{"compound": "cubic cesium tin sulfide (Cs4SnS4)", "space_group": "P-43m", "system": "Cl substituting for S, 1-in-16 replacement", "method": "WC", "remark": "doubtful: it includes the strain energy of another functional's geometry", "substitution energy [eV]": -0.7}
{"compound": "rhombohedral LaAlO3", "space_group": "R-3c", "system": "Hf substituting for La, 1 in 8", "method": "PBEsol", "substitution energy [eV]": 4.1}
{"compound": "α-tin monoxide", "space_group": "P4/nmm", "system": "Sb substituting for Sn, 1-in-16 replacement", "method": "PBE+D3(BJ)", "substitution energy [eV]": 1.1}
{"compound": "hexagonal cesium mercury antimonide (CsHgSb)", "space_group": "P6_3/mmc", "system": "Te substituting for Sb, 1-in-8 replacement", "method": "WC", "substitution energy [eV]": -0.4}
{"compound": "monoclinic indium gallium arsenide (InGa2As3)", "space_group": "P2_1", "system": "Zn substituting for Ga (site 1 of 2), 1-in-8 replacement", "method": "PBEsol", "remark": "doubtful", "substitution energy [eV]": 0.6}
{"compound": "tetragonal tungsten rhenium oxide (WReO6)", "space_group": "P4/mmm", "system": "Ta substituting for W, 1-in-4 replacement", "method": "r2SCAN", "remark": "doubtful: it includes the strain energy of another functional's geometry", "substitution energy [eV]": -1.9}
{"compound": "Sr3LaSi8", "space_group": "R32", "system": "As substituting for Si (site 1 of 2), 1 in 16", "method": "optB88-vdW", "remark": "doubtful: it includes the strain energy of another functional's geometry", "substitution energy [eV]": -0.3}
{"compound": "CuAl2", "space_group": "I4/mmm", "system": "Pt substituting for Cu, 1 in 9", "method": "rev-vdW-DF2", "remark": "doubtful: it includes the strain energy of another functional's geometry", "substitution energy [eV]": -1.7}
{"compound": "trigonal sodium palladium carbide (Na2PdC2)", "space_group": "P-3m1", "system": "B substituting for C, 1-in-12 replacement", "method": "r2SCAN", "remark": "doubtful", "substitution energy [eV]": 1.7}
{"compound": "w-BN", "space_group": "P63mc", "system": "S substituting for N, 1 in 36", "method": "r2SCAN+rVV10", "substitution energy [eV]": 9.1}
{"compound": "trigonal InGa2As2Sb", "space_group": "P3m1", "system": "Se substituting for Sb, 1-in-4 replacement", "method": "PBE", "remark": "doubtful: it includes the strain energy of another functional's geometry", "substitution energy [eV]": -0.3}
{"compound": "trigonal yttrium scandium gallium nitride (YScGaN3)", "space_group": "P3m1", "system": "C substituting for N (next to 3 Ga and 3 Y), doped at 1 in 12, biaxially strained by -3% in the (0001) plane", "method": "MACE-MPA-0 (machine-learned potential)", "substitution energy [eV]": 2.8}